According to hybrid DFT (HSE06), a substitutional Na impurity at the Zn site in zinc blende ZnS (in its lowest form at each charge) (remark: not checked against measurements) has an isotropic principal value of the elastic dipole (positive if it expands the crystal) (charge -1, Fermi level at the valence band top) of 5.4 eV.
At the DFT (r2SCAN) level, an In atom (neighbours O at 2.12, 2.13, 2.14, 2.15 and 2.25 Å; nearest metal In at 3.23 Å; 2.0 Å from the defect) at an O vacancy (charge +2; the missing O was bonded to 4 In; nearest metals In at 2.0 Å, In at 2.4 Å, In at 2.5 Å, In at 2.7 Å and In at 3.2 Å) in amorphous form of In2O3 (remark: such values missed their lab check, which had only other elements; a learned potential made the glass; includes a lasting rearrangement of the glass) shows a quadrupole coupling C_Q of ¹¹⁵In of -193 MHz and a field-gradient asymmetry η of 0.87.
At the ωB97M-V//PBE0-D3(BJ) level, the gas-phase reaction BiMe2(OMe) → BiMe2 + OMe (remark: not checked against measurements) shows a bond dissociation enthalpy at 298 K of 243.9 kJ/mol, a Gibbs energy of reaction at 298 K and 1 bar of 195 kJ/mol, a Gibbs energy of reaction at 500 K and 1 bar of 161 kJ/mol and a Gibbs energy of reaction at 700 K and 1 bar of 127 kJ/mol.
According to transition-state theory on rev-vdW-DF2//r2SCAN+rVV10, the reaction O-H* + AlMe2(OiPr) → O-AlMe2* + iPrOH (AlMe2(OiPr) = isopropoxodimethylaluminium) at a full inhibitor layer of bis(dimethylamino)dimethylsilane (bound by SiMe2(NMe2)2 + H* → SiC4H12N* + C2H7N; 1.8 per nm²), less one molecule per cell, on amorphous Al2O3 surface with an OH density of 7.2 nm⁻² (1.11 nm² cell, gas at 10 Pa) (remark: not checked against measurements; one patch of a glass that a learned potential made; the slab has a lower form; with estimated vibrations) has a log10 of the rate constant of the reaction from the adsorbed state in s⁻¹ (250 °C) of 7.2.
At the PBE0-D3(BJ)//ωB97X-D3(BJ) level, the gas-phase dissociative ionization e⁻ + nBuSH → nBu + SH⁺ + 2 e⁻ (parent molecule: 1-butanethiol) (remark: not checked against measurements) shows a thermochemical threshold energy at 0 K of 13.44 eV.
At the hybrid DFT (HSE06) level, a W interstitial in wurtzite gallium mononitride [P6_3mc] (charge +3, spin 1/2, about Cs symmetry, nucleus: N with 3 Ga at 1.96 to 1.98 Å and 1 W at 1.98 Å, 1.98 Å from the atom with the most spin, mean of 2 alike) shows a net p spin on the atom (in its PAW sphere) of 0.013 electrons.
According to DFT (r2SCAN), an O atom (neighbours Zn at 1.89 Å (which has 4 O), Zn at 1.98 Å (4 O), Ga at 2.01 Å (4 O), Zn at 2.12 Å (4 O); 2.99 Å from the defect) at an O vacancy (charge +1; the missing O was bonded to 1 Ga and 3 Zn; nearest metals Ga at 2.0 Å, Zn at 2.1 Å, Zn at 2.3 Å, Zn at 2.4 Å and Zn at 3.5 Å) in amorphous gallium-zinc oxide (1:2 Ga:Zn) (remark: not checked against measurements; a learned potential made the glass; this form is never the stable one in HSE06) has an isotropic ¹⁷O hyperfine coupling of -63.3 MHz, a principal ¹⁷O hyperfine value (smallest in size) of -56.1 MHz, a principal ¹⁷O hyperfine value (middle in size) of -56.2 MHz and a principal ¹⁷O hyperfine value (largest in size) of -77.8 MHz.
At the r2SCAN+rVV10 level, a free-standing (011) film of 8 cation layers cut from polar orthorhombic (Pca21) HfO2 (polar axis c, with 1 × (O replaced by N on the positive face and O replaced by F on the negative face) per 37 Å² cell) (remark: not checked against measurements) shows a spacing between cation layers 7 and 8 (counted from the polarization's positive face) of 1.604 Å.
At the DFT-PBEsol level, indium-doped tetragonal ZrO2 (space group P42/nmc) with In on 12.5% of its cation sites and compensating vacancies on 3.12% of its O sites (stress-free, one quasi-random Zr28In4O62 cell) (remark: the same calculation in r2SCAN+rVV10 missed its lab check) shows an energy relative to the polar Pca21 phase of -8.7 meV per formula unit.
At the PBEsol ΔSCF on r2SCAN+rVV10 geometries level, a C atom (bonded to 2 H, C and Ru, and to Si of the surface) of intact adsorbed (2,4-dimethylpentadienyl)(ethylcyclopentadienyl)ruthenium on dehydrated a-SiO2 surface carrying free OH groups (1.4 per nm²) alongside strained, exposed Si atoms (coverage 0.69 per nm²) (remark: its lab check passed, but had no case like this; one small patch, and a learned potential made the glass; the surface is metastable, as it has a lower form) shows a core-level C 1s binding energy (from the vacuum level of the adsorbate-free surface, calibrated to one measured line) of 290.96 eV.
According to r2SCAN+rVV10, a free-standing (111) slab of polar orthorhombic (Pca21) ZrO2 with 5 cation layers (polar axis c, with 3 H2O taken up on each face per 46 Å² cell) (remark: not checked against measurements) has a mean bond length of O bound to 3 cations (at the polarization's positive face) of 2.13 Å, a mean Bader charge of O bound to 3 cations (at the polarization's positive face) of -1.33 e, a mean bond length of O bound to 4 cations (at the polarization's positive face) of 2.21 Å, a mean Bader charge of O bound to 4 cations (at the polarization's positive face) of -1.35 e, a mean bond length of OH bound to 1 cation (at the polarization's positive face) of 2.10 Å and a mean Bader charge of OH bound to 1 cation (at the polarization's positive face) of -0.69 e.
At the DFT (r2SCAN) level, an In atom (neighbours O at 2.11, 2.12, 2.17, 2.20, 2.23 and 2.48 Å; nearest metal Ga at 3.01 Å; 5.54 Å from the defect) at an O vacancy (charge +1; the missing O was bonded to 2 Ga and 1 Zn; nearest metals Ga at 1.7 Å, Zn at 2.9 Å, Ga at 3.0 Å, Ga at 3.1 Å and Ga at 3.3 Å) in amorphous In-Ga-Zn oxide (In:Ga:Zn = 1:3:2) (remark: not checked against measurements; a learned potential made the glass; this method's Ga and In couplings were 30 to 70% too small in two measured radicals; the isotropic part lacks core polarization; this form is never the stable one in HSE06) shows an isotropic ¹¹⁵In hyperfine coupling of 63.2 MHz, a principal ¹¹⁵In hyperfine value (smallest in size) of 61.8 MHz, a principal ¹¹⁵In hyperfine value (middle in size) of 61.8 MHz and a principal ¹¹⁵In hyperfine value (largest in size) of 66.0 MHz.
According to LAK on r2SCAN geometries, an O vacancy (charge +1; the missing O was bonded to 4 Zn; nearest metals Zn at 1.5 Å, Zn at 2.0 Å, Zn at 2.0 Å, Zn at 2.9 Å and Zn at 3.5 Å) in amorphous gallium-zinc oxide (1:5 Ga:Zn) (remark: not checked against measurements; a learned potential made the glass; this form is never the stable one in HSE06) has a standard deviation of the whole ESR pattern from In, Ga and H hyperfine splittings of 0.3 mT, a standard deviation of the whole ESR pattern from In, Ga and H hyperfine splittings (without the nucleus that adds most) of 0.2 mT and a participation ratio of the spin (as a share of a cell of about 150 atoms) of 0.085.
According to r2SCAN+rVV10, the reaction HfCp2Cl2 → C10H9Cl2Hf* + H* (by C-H scission; HfCp2Cl2 = dichlorobis(cyclopentadienyl)hafnium) at a full inhibitor layer of butanethiol (bound by BuSH → C4H9S* + ½ H2; 5.7 per nm²), less one molecule per cell, on bare Ru(0001) surface (1.57 nm² cell) (remark: an unconfirmed saddle) has a reacting C-H distance at the transition state of 1.55 Å, a reacting H-Ru distance at the transition state of 1.67 Å and a reacting C-Ru distance at the transition state of 2.08 Å.
According to RPBE ΔSCF on r2SCAN+rVV10 geometries, an O atom (bonded to Ru, and to Ti of the surface; one of 2 alike) of intact adsorbed RuO4 on TiSi2(001) (Strukturbericht C54, clean surface) (coverage 0.64 per nm²) (remark: its lab check passed, but had no case like this; the thin slab distorts; the surface is metastable, as it has a lower form; partly dissociated, with a bond stretched by over 18%; at best metastable, as a reacted form is lower; a bond of the surface opens) has a core-level O 1s binding energy (from the Fermi level, calibrated to one measured line) of 529.30 eV.
According to ωB97M-V//r2SCAN+rVV10, the reaction O-GaMe2* + H2O → O-GaMe(OH)* + CH4 (co-reactant's ligand exchange; following O-H* + GaMe3 → O-GaMe2* + CH4; the grafted Ga is bonded to one O and one OH of the surface) on hydroxylated (110) face of rutile SnO2 with 4.7 terminal OH and 4.7 bridging OH per nm² (1.29 nm² cell) (remark: not checked against measurements; sensitive to the slab's thickness) has an adsorption energy before reaction (negative if bound) of -0.72 eV, a reaction energy (from the separated reactants to the separated products) of -1.20 eV, a reaction energy (from the separated reactants to the adsorbed products, before desorption) of -1.39 eV and a desorption energy of the gaseous product of 0.19 eV.